Calculated properties

## CoCu2 (I4/mmm), -1% biaxial strain in the (110) plane
MACE-MPA-0 (machine-learned potential) results
energy relative to the unstrained cell: 0.997 meV/atom
mean in-plane stress, positive in tension: -1.431 GPa

## PtPdS4, two-dimensional crystal, -1.5% biaxial strain in its plane
rev-vdW-DF2 results
energy relative to the unstrained cell: 5.498 meV/atom
mean in-plane stress, positive in tension: -1.625 N/m

## Pb2SbVO6 (Amm2), +2.25% biaxial strain in the (100) plane
DFT (PBE) results
energy relative to the unstrained cell: 2.641 meV/atom
mean in-plane stress, positive in tension: 0.961 GPa

## BaSnNb2O6 (P4/mmm), -2% biaxial strain in the (001) plane
DFT (PBEsol) results
remark: doubtful
energy relative to the unstrained cell: 14.84 meV/atom

## InGaSe2 (I222), +1% uniaxial strain along [010]
DFT (PBEsol) results
energy relative to the unstrained cell: 0.255 meV/atom
uniaxial stress, positive in tension: 0.402 GPa

## rocksalt zinc oxide (Fm-3m), +3% shear strain between [110] and [001]
DFT (r2SCAN) results
energy relative to the unstrained cell: 2.731 meV/atom
shear stress: 2.840 GPa

## KO3Br (R3m), +2.4% uniaxial strain along [1-100]
DFT (PBE) results
energy relative to the unstrained cell: 0.710 meV/atom
uniaxial stress, positive in tension: 0.611 GPa

## SiSn (Pmma), -0.8% biaxial strain in the (001) plane
DFT (LDA) results
energy relative to the unstrained cell: 1.015 meV/atom
mean in-plane stress, positive in tension: -0.725 GPa

## Sn4S7Se (R3m), -2.4% biaxial strain in the (10-10) plane, other dimensions held
DFT (LDA) results
energy relative to the unstrained cell: 9.884 meV/atom
mean in-plane stress, positive in tension: -2.967 GPa

## Sc2GaAlO6 (Cm), +1.5% uniaxial strain along [100]
SevenNet-0 (machine-learned potential) results
energy relative to the unstrained cell: 1.065 meV/atom
uniaxial stress, positive in tension: 2.016 GPa

## Pb3ZrTi2O9 (Pm), +4.5% shear strain between [100] and [010]
DFT (PBEsol) results
energy relative to the unstrained cell: 4.399 meV/atom
shear stress: 2.637 GPa

## WSSe, two-dimensional crystal, +0.75% uniaxial strain along a shortest lattice vector
DFT (PBEsol) results
energy relative to the unstrained cell: 0.622 meV/atom
uniaxial stress, positive in tension: 0.997 N/m